Computed values

According to binary-encounter-Bethe (BEB) theory on G0W0 levels//ωB97X-D3(BJ), gaseous BCl (name: boron monochloride) (remark: not checked against measurements) has an electron energy at the peak of the ionization cross section of 67 eV. At the rev-vdW-DF2 level, the Re cluster of 2 atoms on the hydroxylated α-Al₂O₃(0001) surface, with 15.3 bridging OH per nm² (adsorbed without reacting with the surface) (remark: the same calculation in r2SCAN+rVV10 missed its lab check; may include a change of the surface itself; the flat form isn't level) shows an energy of the heaped or upright form less the flat-lying form of -0.13 eV. According to hybrid DFT (HSE06), a pair made of a substitutional Ti impurity at the Hf site and a substitutional Zr impurity at the Hf site in HfO₂ in #29 (charge -1, spin 1/2, about C1 symmetry, nucleus: O with 2 Hf at 2.02 to 2.10 Å and 1 Ti at 2.10 Å, 2.1 Å from the atom with the most spin) (remark: the electron may be partly the host's own) has an isotropic ¹⁷O hyperfine coupling a of 3.04 MHz, an axial ¹⁷O hyperfine coupling b (A∥ = a + 2b) of -1.40 MHz, a quadrupole coupling eQVzz/h of ¹⁷O of 1.55 MHz, a field-gradient asymmetry η of 0.55, a net spin on the atom (in its Voronoi cell) of 0.008 electrons and a net p spin on the atom (in its PAW sphere) of -0.003 electrons. At the r2SCAN ΔSCF level, an O atom (of a hydroxyl; neighbours In at 2.22 Å (which has 6 O), In at 2.24 Å (4 O), In at 2.46 Å (6 O); H at 1.004 Å; 1.0 Å from the defect) at interstitial H (charge -1; as a hydroxyl; nearest metals In at 2.5 Å, In at 2.6 Å, In at 2.7 Å, In at 2.8 Å and In at 2.9 Å) in In₂O₃ in the amorphous state (remark: a learned potential made the glass; it may ionize in a larger cell; metals trap two of the electrons, and in HSE06 such forms are almost never as stable as charge +1; includes a lasting rearrangement of the glass; without the cell's charged background, about 0.2 eV higher per unit of positive charge) shows a core-level O 1s binding-energy shift (relative to its element's mean in the defect-free film) of 1.44 eV. According to r2SCAN+rVV10, the reaction AsH3(g) + CH3* → AsH2* + CH4(g) (exchange with a surface group; the molecule's H atom bonds to the surface group's C atom, and the rest of the molecule stays on the surface) at a surface Ga atom on (110)-oriented GaP surface, otherwise free of adsorbates (with H bonded to a neighboring P, cell area 1.25 nm²) has a H-C distance at the transition state (a bond that the reaction forms) of 1.44 Å, a As-H distance at the transition state (a bond that the reaction breaks) of 1.81 Å, a Ga-C distance at the transition state (a bond that the reaction breaks) of 2.15 Å and a lower bound on the transition state's imaginary frequency of 1127 cm-1. At the DFT-PBEsol level, Mg diffusion along the coincidence interface of Cu(111) with bcc Ta(110) (matched at 14:10 surface cells, rotated by 10.2°, Ta strained by 3.1% and -2.7%) (remark: the same calculation in r2SCAN missed its lab check; an idealized interface) shows an activation energy including any defect formation (along [-101]) of 1.72 eV, an activation energy including any defect formation (along [1-21]) of 1.72 eV, an activation energy in the easiest direction minus the bulk's of -0.15 eV and an activation energy in the easiest direction minus the bulk's, plus the segregation energy of -0.32 eV. At the DFT-PBEsol level, a single titanium adatom at an A-type step, with its square microfacet, on Zr(0001) (remark: the same calculation in r2SCAN+rVV10 missed its lab check on metal adatoms; functionals disagree on its spin) shows an adsorption energy at the step's foot, from the free atom (negative if bound) of -5.238 eV. According to DFT-PBEsol, randomly placed interstitial F atoms in Al3Sc in Pm-3m (2.9 per 100 lattice sites) (remark: the interstitials may not be on their most stable site) has a density of states at the Fermi level of 0.34 states/(eV atom). At the LAK + Landauer transport level, the Ir/TaN/Ir sandwich with fcc (111) metal and a 7-plane, N-terminated B1 TaN(111) interlayer (stack listed bottom to top, 4:3:4 surface unit cells, maximum strain 0.7%, twist between close-packed rows of successive crystals 30° then 30°, leads aligned) (remark: the same calculation in r2SCAN missed its lab check on sharp joins of pure metals; an idealized interface; a layer is distorted or partly rebuilt) shows a specific resistance of 51.0 fΩ m², a mean electron reflection probability of 99.0 % and a Landauer conductance per area of 0.01940 ×10¹⁵ S/m². According to BEEF-vdW on rescaled rev-vdW-DF2 geometries, the Sc_Si antisite 5.4 Å below the Sc-terminated ScSi(010) surface (lattice parameters c < a < b) (remark: the same calculation in rev-vdW-DF2 missed its lab check on pure metals; run without spin, though it may be magnetic) has a substitution energy (Sc taken from solid Sc, Si returned to solid Si) of 3.12 eV. At the PBEsol on r2SCAN geometries level, Ti-site K in amorphous Ti42Si8N50 (averaged over the different sites) (remark: not checked against measurements; a learned potential made the glass) shows a substitution energy (against bulk K and bulk Ti) of 3.36 eV. According to rev-vdW-DF2, the transition state for diffusion of O into the stepped Rh(211) surface (the most weakly bound atom of an adsorbed layer of 9.9 O atoms/nm² (7 per cell), with the others left on the surface, between its most stable site on the surface and that up to 2.15 Å deep) (remark: rough, as the saddle is mainly a motion of other atoms; the saddle leads to a state with another adatom moved) has a vibrational frequency of O in the fixed host (lower of two modes across the path) of 434 cm⁻¹ and a vibrational frequency of O in the fixed host (higher of two modes across the path) of 617 cm⁻¹. According to r2SCAN on HSE06 geometries, a pair made of a substitutional P impurity at the Si site and a substitutional Sc impurity at the Si site in 4H-SiC in #186 (4H polytype, charge +1, spin 1/2, on the quasi-cubic site of Si and the quasi-cubic site of Si, about C1 symmetry, nucleus: Si with 4 C at 1.86 to 1.90 Å, 1.88 Å from the atom with the most spin) (remark: the isotropic part lacks core polarization) has an isotropic ²⁹Si hyperfine coupling a of 24.7 MHz and an axial ²⁹Si hyperfine coupling b (A∥ = a + 2b) of -0.42 MHz. According to r2SCAN with a full core hole, an O atom (neighbours Ga at 1.83 Å (which has 4 O), Ga at 1.88 Å (4 O), Zn at 1.97 Å (5 O)) in non-crystalline Ga-Zn oxide of metal composition Ga:Zn = 1:1 (undefected host, quenched structure no. 7, broadening width 1 eV, energies corrected to reproduce the experimental peak in ZnO) (remark: not checked against measurements; a learned potential made the glass) has a peak cross-section of the O K-edge absorption (1st of 3 peaks) of 1.33 Mb, a peak cross-section of the O K-edge absorption (2nd of 3 peaks) of 0.94 Mb and a peak cross-section of the O K-edge absorption (3rd of 3 peaks) of 0.48 Mb. According to LAK on r2SCAN geometries, an O atom (neighbours Ga at 1.93 Å (which has 4 O), Ga at 1.93 Å (4 O), Zn at 2.00 Å (4 O), Zn at 2.05 Å (2 O); 2.86 Å from the defect) at an O vacancy with one H 2.2 Å away (charge -1; as H on metal; the missing O was bonded to 2 In and 1 Zn; the metals nearest to the vacant site are Zn at 1.7 Å, In at 2.0 Å, In at 2.4 Å, Zn at 2.9 Å and Ga at 3.5 Å) in amorphous In-Ga-Zn oxide (In:Ga:Zn = 2:1:2) (remark: such values missed their lab check; a learned potential made the glass; metals trap two of the electrons, and in HSE06 such forms are almost never as stable as charge +1) has a quadrupole coupling C_Q of ¹⁷O of 1.53 MHz and a field-gradient asymmetry η of 0.76. At the PBEsol on r2SCAN geometries level, Sc diffusion by exchange with a vacancy in TiSi₂ in #63 (Ti-site substitution plus Ti vacancy, a < c < b cell convention, element-rich limits at the elemental phases or spontaneous vacancy onset, ignoring other compounds) (remark: the same calculation in r2SCAN missed its lab check; an upper bound; diffusion in real samples may be far faster) shows an activation energy of diffusion with equilibrium vacancies (Ti-rich) of 7.96 eV and an activation energy of diffusion with equilibrium vacancies (Si-rich) of 5.95 eV. At the r2SCAN with a full core hole level, an O atom (neighbours Ga at 1.85 Å (which has 5 O), Ga at 1.95 Å (6 O), In at 2.16 Å (5 O)) in In-Ga-Zn oxide (amorphous, 3:1:1 metal atomic ratio) (undefected host, quenched structure no. 8, broadening width 1 eV, energies corrected to reproduce the experimental peak in ZnO) (remark: such values missed their lab check; a learned potential made the glass) shows an onset of the O K-edge absorption (where the cross-section reaches 0.25 Mb) of 532.02 eV, a centroid of the O K-edge absorption (over 528 to 548 eV) of 538.66 eV, a peak energy of the O K-edge absorption (1st of 4 peaks) of 534.2 eV, a peak energy of the O K-edge absorption (2nd of 4 peaks) of 536.7 eV, a peak energy of the O K-edge absorption (3rd of 4 peaks) of 539.7 eV and a peak energy of the O K-edge absorption (4th of 4 peaks) of 541.6 eV. According to r2SCAN+rVV10//rev-vdW-DF2, the reaction AlH3(N(CH3)3)* → AlH3* + N(CH3)3* on Mo(110) precovered with 3.6 N(CH3)2 per nm² (1.12 nm² of surface per periodic cell) (remark: the same calculation in rev-vdW-DF2 missed its lab check on clean surfaces' barriers; the layer rearranges into a higher form than its reference, and a lower one may exist; no saddle, and the path may rise further) has an energy of the proposed path's top relative to the gas-phase reactant of -0.82 eV. At the r2SCAN+rVV10 level, anatase-type TiO₂ containing 1 interstitial Li and 1 Ti-site La for every 16 formula units (lowest-energy configuration found, zero stress, space group P1) (remark: not checked against measurements) shows a calculated band gap of 2.44 eV. According to HISS, an O vacancy close to the o-HfO₂(100)/a-SiO₂ heterointerface (3.0 Å into the orthorhombic HfO2 from interface 2, at a site bonded to 4 Hf, Fermi level at the VBM of orthorhombic HfO2, against O2 molecules) (remark: one site in one model; the defect moves or rebonds away from this site; a nearby site is lower; a lower state of another sort isn't counted; not checked against measurements) has a formation energy (charge +2) of -3.34 eV. At the DD-RSH-CAM level, Pb on Al's site in InAl7N8 in Cm (an ordered alloy, on the 2a site with 4 N neighbours at a mean 1.91 Å) (remark: this method missed its lab check) shows a highest stable charge of 1 e and a lowest stable charge of -1 e. At the r2SCAN+rVV10 level, a monolayer of SnS-type PbGeS₂ whose upper sublayer holds Ge and S and whose lower sublayer holds Pb and S (geometry optimization started from a polar phase) (remark: not checked against measurements; another form is lower than the polar one) shows a lattice constant along the armchair axis of 4.361 Å, a lattice constant along the zigzag axis of 3.888 Å, a thickness between its outer atomic planes of 2.77 Å, a polar displacement of the metals along the armchair axis of 0.423 Å, an in-plane 2D polarization of 334 pC/m and an electrostatic potential step (vacuum above minus below) of -1.365 V. According to r2SCAN on HSE06 geometries, a pair made of a substitutional N impurity at the O site and a substitutional Si impurity at the La site in hexagonal La₂O₃ in #164 (charge +3, spin 1/2, on the O site with 4 La at a mean 2.39 Å, about C1 symmetry, nucleus: La with 7 O at 2.33 to 2.80 Å and 1 N at 3.01 Å, 3.01 Å from the atom with the most spin) has a net spin on the atom (in its Voronoi cell) of 0.003 electrons. At the PBE0-D3(BJ)/SMD//B3LYP-D4 with 12 explicit outer waters level, the single-electron reduction [VOCl₂(H₂O)₃] → [VCl₂(OH)₂(H₂O)₂]⁻ in aqueous solution (remark: the method's mean absolute error on like measurements is 0.19 V) shows a standard reduction potential vs SHE of 0.29 V. According to DFT-PBEsol, the band of the symmetric Si-Cl stretch of Cl bonded to Si (mixed with the motion of the slab's own bonds; Si-Si stretch of Si bonded to three Cl and Si; the lower in wavenumber of 2 such; one mode per cell) at the reacting site after the step SiHCl3(g) → SiCl3* + H* (at the two atoms of one dimer (bare Si and bare Si)) on clean 2×1-reconstructed Si(001) surface (cell covering 2.4 square nanometres) (remark: not checked against measurements; the product may have lower forms; less sure, as it couples to atoms that were held) has an infrared intensity (per cell, field normal to the surface) of 3.9 km/mol. At the optB88-vdW//rev-vdW-DF2 level, COOH* → CO* + OH* on Hf/N-terminated HfN(100) (remark: not checked against measurements) shows a reaction energy (each species adsorbed separately) of -0.75 eV. At the HSE06 on r2SCAN geometries level, an In atom (bonded to 6 O; 3.63 Å from the defect) at an O vacancy holding two H (charge 0; as two H on metals; the missing O was bonded to 1 In and 2 Zn; nearest metals Zn at 1.9 Å, In at 2.1 Å, Zn at 2.1 Å, Zn at 2.8 Å and Zn at 3.0 Å) in In-Ga-Zn oxide (amorphous, 5:1:6 metal atomic ratio) (remark: such values missed their lab check, which had only other elements; a learned potential made the glass; includes a lasting rearrangement of the glass) shows a quadrupole coupling C_Q of ¹¹⁵In of -107 MHz. At the DFT (r2SCAN) level, He bound to the Si vacancy in TiSi in #62 (He adjacent to 3 Ti, incl. Si vacancy formation, μ_He from He(g), μ_Si from pure Si) (remark: not checked against measurements) shows a solution energy (without zero-point energy) of 3.83 eV and a solution energy (with zero-point energy) of 3.90 eV. At the binary-encounter-Bethe (BEB) theory on G0W0 levels//ωB97X-D3(BJ) level, gaseous Ru(allyl) (name: (allyl)ruthenium) (remark: not checked against measurements) shows an electron-impact ionization rate coefficient (Maxwellian electrons, kT = 2 eV) of 2e-15 m³/s, an electron-impact ionization rate coefficient (Maxwellian electrons, kT = 3 eV) of 9.9e-15 m³/s, an electron-impact ionization rate coefficient (Maxwellian electrons, kT = 5 eV) of 4.3e-14 m³/s and an electron-impact ionization rate coefficient (Maxwellian electrons, kT = 10 eV) of 1.6e-13 m³/s. At the DFT (LDA) level, perovskite BaTiO3 with 1 Mg for Ti and 2 Nb for Ti in 8 formula units (lowest arrangement found, stress-free, space group Cm, pseudocubic axes a ≤ b ≤ c) (remark: the same calculation in r2SCAN+rVV10 missed its lab check; the cell is polar, so this may be a frozen ferroelectric's response) shows a soft-mode frequency along a of 95 cm-1, a soft-mode frequency along b of 95 cm-1, a soft-mode frequency along c of 117 cm-1, a soft-mode share of the ionic permittivity along a of 0.15, a soft-mode share of the ionic permittivity along b of 0.15 and a soft-mode share of the ionic permittivity along c of 0.65. At the G0W0@ωB97X-D3(BJ)//ωB97X-D3(BJ) level, gaseous Mo(PhEt)(CO)2 (name: dicarbonyl(ethylbenzene)molybdenum) (remark: not checked against measurements) shows a binding energy of occupied level 7 (counted from the highest, with levels of like energy grouped) of 13.3 eV, a binding energy of occupied level 8 (counted from the highest, with levels of like energy grouped) of 13.5 eV, a binding energy of occupied level 9 (counted from the highest, with levels of like energy grouped) of 13.8 eV, a binding energy of occupied level 10 (counted from the highest, with levels of like energy grouped) of 14.3 eV, a binding energy of occupied level 11 (counted from the highest, with levels of like energy grouped) of 14.6 eV and a binding energy of occupied level 12 (counted from the highest, with levels of like energy grouped) of 14.6 eV. At the RPBE level, TaAl3 in I4/mmm (D022 structure, in uniaxial strain normal to (110), lateral lattice held) shows a true tensile stress (at 18% tensile strain) of 23.0 GPa, a true tensile stress (at 21% tensile strain) of 23.2 GPa, a true tensile stress (at 24% tensile strain) of 22.9 GPa and a true tensile stress (at 27% tensile strain) of 22.3 GPa.